Computed values

Formula; Space group; Case; Theory; Remark; Result; experimental value
monoclinic SnSiGe8C2; Cm, monoclinic; -; PET-OMat-S (machine-learned potential); -; mean atomic volume 20.1 Å3/atom; -
rhombohedral ordered Mg0.5Zn0.5O; R3m, rhombohedral; (11-20)-oriented surface, 9.8 Å thin film; DFT-PBE; -; E_vac − E_VBM 5.55 eV; -
Mo2WSe3Te3; Cm; -; DFT (LDA); doubtful: it includes the strain energy of another functional's geometry; enthalpy of mixing ΔH_mix from the R3m end members MoSeTe and WSeTe -1.679 meV/atom; -
cubic ReO3; -; Ta on the Re site (Ta_Re), 1 of 8 replaced; r2SCAN+SOC; doubtful: the k-mesh, or the interpolation on it, may be too coarse; density of states N(E) averaged over approximately E_F ± 0.4 eV 0.220 states/eV per atom; -
monoclinic Ba2SbVO6; Pm, monoclinic; -; revPBE; -; ΔH_f -2.28 eV/atom; -
monoclinic SnPtSe4; P2/m, monoclinic; -; r2SCAN+rVV10; -; "lattice parameter a 5.788 Å; b-axis length 3.785 Å; c lattice constant 6.526 Å; theoretical density 7.314 g/cm3; ⟨d_NN⟩ 2.555 Å; interaxial angle β in the conventional cell 91.20 degrees"; -
GeSn3O8; Immm; -; DFT-PBE; -; "theoretical density 6.472 g/cm3; ⟨d_NN⟩ 1.992 Å; lattice parameter a 6.320 Å; b-axis length 6.715 Å; c lattice constant 6.732 Å; mean bond length at the Sn site for 6-fold coordination 2.083 Å"; -
tetragonal ZrOS; P4/nmm, tetragonal; (100)-oriented surface, 7.2 Å thin film; HSE06@PBE; -; calculated smallest valence-to-conduction band gap at the same k-point 2.978 eV; -
tetragonal AlB2N3; I-4m2, tetragonal; (100)-oriented surface, 5.4 Å thin film; DFT-PBEsol; -; E_vac − E_VBM 5.62 eV; -
CuNi3Zn4; I4/mmm; -; DFT-PBEsol; -; "theoretical density 8.887 g/cm3; ⟨d_NN⟩ 2.513 Å; lattice parameter a 5.269 Å; c lattice constant 6.745 Å; mean bond length at the Cu site for 12-fold coordination 2.553 Å; mean bond length at the Ni site for 12-fold coordination 2.553 Å"; -
α-quartz SiO2; P3221, trigonal; (0001)-oriented surface, 7.3 Å thin film; DFT-PBEsol; -; E_vac − E_VBM 8.50 eV; SiO2 (amorphous): ionisation energy 9.4 eV
2H-SiC; -; (10-10)-oriented surface, H-passivated thin film, t = 10.7 Å; DFT (r2SCAN); -; E_vac − E_VBM 5.12 eV; -
monoclinic LuVAs2Cl2; Pm, monoclinic; 2D slab, 2 monolayers; PBE+D3(BJ); -; cleaving energy 0.35 J/m²; -
PbZnO2; P4mm; sheet, 2 layers; DFT (LDA); doubtful; electron affinity 3.33 eV; -
In2AlGaO6; R3; neutral Ga-on-In antisite (site 1 of 2), 40-atom cell, from the pure elements; DFT-PBEsol; doubtful: it includes the strain energy of another functional's geometry; defect formation enthalpy ΔH_f -0.47 eV; -
rock-salt PbSe; Fm-3m, cubic; neutral vacancy on the Pb sublattice (V_Pb), Pb-rich case, periodic cell with 32 atoms; DFT (r2SCAN); doubtful: it includes the strain energy of another functional's geometry; defect formation enthalpy ΔH_f 2.68 eV; -
orthorhombic ZrTiGe2Si2; F222, orthorhombic; (110)-oriented surface, 4.4 Å thin film; DFT-PBE; -; "⟨d_NN⟩ 2.554 Å; slab thickness d between the centres of the outermost atoms 3.315 Å; shortest interatomic distance 2.492 Å"; -
NaMgF3; Pnma; (001) surface, 10.7 Å film; DFT-PBEsol; -; calculated band gap E_g 5.87 eV; -
L12 MnPt3; -; (111)-oriented surface, 8.9 Å thin film; r2SCAN+rVV10; -; magnetization M 1.19 μ_B/atom; -
rhombohedral GeP3; R-3m, rhombohedral; (10-11)-oriented surface, 5.1 Å thin film; DFT-PBE; -; electron work function 4.11 eV; -
zinc-blende GaP; F-43m; (110) surface, 11.7 Å film; DFT-PBE; -; electron affinity 4.12 eV; electron affinity 3.45 eV (single crystal, (110) face, cleaved surface, approximate preliminary value, photoemission)
monoclinic ordered InP0.2As0.8; Cm, monoclinic; neutral vacancy on the In sublattice (V_In) (site 2 of 5), cell size N_atoms = 30; DFT-PBEsol; doubtful: the moment doesn't fit the electron count, so bands are partly filled on this k-mesh; "net μ_spin per cell 0.825 μ_B; highest spin magnetic moment among all atomic sites 0.068 μ_B"; -
monoclinic FeMoSi2; P21, monoclinic; (001)-oriented surface, 4.7 Å thin film; DFT-PBEsol; -; magnetization M 0.62 μ_B/atom; -
zinc-blende Sn0.5Ge0.5; -; (110)-oriented surface, H-passivated thin film, t = 6.5 Å; DFT-PBEsol; -; electron affinity 3.67 eV; -